Q: What does r²SCAN give for hcp cadmium (P6_3/mmc, #194) (+0.75% biaxial strain parallel to (10-10))?
A: The mean Fermi speed is 13.66 10⁵ m/s, the direction-averaged Drude plasma frequency is 7.824 eV, the direction-averaged resistivity scaling figure of merit (ρ0λ) is 12.71 10⁻¹⁶ Ω m² and the average in-plane normal stress (+ tensile, − compressive) is 0.735 GPa.